r2SCAN run on Σ3 (771)/(113) [1-10] asymmetric tilt grain boundary in gold, fcc phase finished: shortest Au-Au contact = 2.80 Å